Calculated properties

| formula | symmetry | case | theory | remark | result |
|---|---|---|---|---|---|
| AgCuTl2S4 | I-42m | +3.6% (001) biaxial strain | DFT-PBEsol | - | E(ε) − E(0) 8.561 meV/atom; average in-plane stress (tensile positive) 1.611 GPa |
| LiSnP | P63mc | - | DFT (LDA) | doubtful: it includes the strain energy of another functional's geometry | formation energy -0.2 eV atom⁻¹ |
| Cd2MnS3 | P63mc | - | PET-OMat-S (machine-learned potential) | not the ground state | formation energy -0.6 eV atom⁻¹ |
| BaZn2AlGe | Imm2 | - | DFT-HSE06 | - | DOS near EF (about ±0.2 eV) 0.223 states/eV per atom |
| YRhPtZn | F-43m | - | DFT-HSE06 | without LO-TO splitting | highest phonon wavenumber at q = 0 (without LO–TO splitting) 200 cm-1 |
| L12 Pt3Cd | - | - | DFT-HSE06 | without LO-TO splitting | highest phonon wavenumber at q = 0 (without LO–TO splitting) 191 cm-1 |
| Ba2MgSeO6 | Fm-3m | on the lattice of Ba2MgTeO6 | M06 | - | calculated direct band gap 3.252 eV |
| WGaAl2 | I4/mmm | - | DFT (LDA) | - | atomic volume 15 Å³ per atom |
| Sn2Si2CGe3 | Pmm2 | - | DFT (LDA) | - | atomic volume 20 Å³ per atom |
| Ce2O2Se | P-3m1 | cell parameters taken from Ce2O2S | PBEsol+SOC | - | magnetic moment per atom 0.4 μB/atom |
| Mg3Cd2ZnTe6 | P3m1 | - | PET-OMat-S+D3(BJ) (machine-learned potential) | without LO-TO splitting | highest phonon wavenumber at q = 0 (without LO–TO splitting) 280 cm-1 |
| GeHgSeTe | P-6m2 | - | rVV10 | - | atomic volume 35 Å³ per atom |
| Ir2CuAl | P4mm | on the lattice of Ag2CuAl | DFT-r2SCAN | - | basal-plane ρλ 7.274 10⁻¹⁶ Ω m²; product of resistivity and electron mean free path along the c direction 33.32 10⁻¹⁶ Ω m² |
| In3GaAl2P6 | P3m1 | - | PET-MAD-S 1.6+D3(BJ) (machine-learned potential) | without LO-TO splitting | highest phonon wavenumber at q = 0 (without LO–TO splitting) 462 cm-1 |
| Hg3ZnS2Te2 | Pmm2 | - | Stillinger-Weber (force field) | without LO-TO splitting | highest phonon wavenumber at q = 0 (without LO–TO splitting) 409 cm-1 |
| Ag3VS3Se | R3m | - | DFT-PBEsol | - | formation energy -0.4 eV atom⁻¹ |
| AsVO4 | I41/amd | - | DFT-HSE06 | - | calculated band gap 2.5 eV |
| YCuIn5 | P4/mmm | - | DFT-r2SCAN | - | DOS near EF (about ±0.2 eV) 0.382 states/eV per atom |
| ScSb2O4Cl | P4/mmm | - | SCAN+rVV10 | - | formation energy -2.2 eV atom⁻¹ |
| YGa4AlAs6 | P3m1 | - | DFT (LDA) | - | formation energy -0.4 eV atom⁻¹ |
| VS2 | R-3m | +1.6% biaxial strain in the (0001) plane | r2SCAN+D3(BJ) | - | DOS near EF (about ±0.2 eV) 0.339 states/eV per atom; mean Fermi velocity ⟨vF⟩ 2.056 10⁵ m/s; degree of spin polarisation around EF 37.25 %; largest single-site spin moment (m_max) 1.028 Bohr magnetons; E(ε) − E(0) 0.319 meV/atom; average in-plane stress (tensile positive) -0.498 GPa |
| TlGaSSe | P63mc | +2.4% biaxial strain in the (0001) plane | r2SCAN+D3(BJ) | - | atomic volume 27 Å³ per atom |
| Rb2KZrOF5 | I4mm | - | optPBE-vdW | - | atomic volume 20 Å³ per atom |
| MgTiIrRh | F-43m | - | HISS | - | Hill-averaged shear modulus GH 135.6 GPa; Young's modulus E in the Hill approximation 336.5 GPa; elastic stiffness constant C11 398.1 GPa; elastic stiffness constant C12 125.3 GPa; elastic stiffness constant C44 135.1 GPa; ν (Hill average) 0.241 |
| Hf2PdH2 | I4/mmm | - | r2SCAN+SOC | - | DOS near EF (about ±0.2 eV) 0.654 states/eV per atom |
| HfZr2Cu | P4/mmm | +0.8% (001) biaxial strain | optB88-vdW | - | atomic volume 20 Å³ per atom |
| Ti4Fe | I4/m | at 6 GPa | DFT-HSE06 | - | atomic volume 15 Å³ per atom |
| chalcopyrite CdSnP2 | - | under +1.5% shear between [110] and [001] | DFT-r2SCAN | without LO-TO splitting | highest phonon wavenumber at q = 0 (without LO–TO splitting) 345 cm-1 |
| BaLa2Cd | P4mm | - | DFT-PBEsol | - | elastic stiffness constant C33 34.78 GPa; elastic stiffness constant C44 21.02 GPa; ħω_p (directional average) 3.742 eV; basal-plane Drude plasma energy ħω_p 3.968 eV; Drude plasma frequency for light polarized along c 3.245 eV; direction-averaged resistivity scaling figure of merit (ρ0λ) 14.15 10⁻¹⁶ Ω m² |
| Ca2Sb2O7 | C2/m | - | DFT (LDA) | - | electron effective mass 0.47 mₑ |
| Ca2PF | Pmmn | +3% biaxial strain in the (001) plane | MACE-MPA-0 (machine-learned potential) | - | lowest q = 0 optical phonon frequency ν_opt (minus sign if imaginary) 80.42 cm-1 |
| TiAu2Zn | Fm-3m | - | DFT-PBEsol | - | DOS near EF (about ±0.2 eV) 0.536 states/eV per atom; mean Fermi velocity ⟨vF⟩ 4.841 10⁵ m/s; ħω_p (directional average) 4.800 eV; direction-averaged resistivity scaling figure of merit (ρ0λ) 11.60 10⁻¹⁶ Ω m² |